silicon (Si), substitutional Sc, charge 0, spin 1/2, about Cs symmetry, nucleus: Si with 4 Si at 2.35 to 2.36 Å, 7.17 Å from the atom with the most spin, mean of 2 alike by PBEsol on HSE06 geometries (remark: sensitive to the k-mesh; the isotropic part lacks core polarization) => ²⁹Si isotropic hf coupling (Axx + Ayy + Azz)/3 -2.46 MHz, silicon-29 dipolar hyperfine coupling constant (A∥ − A_iso)/2 -1.34 MHz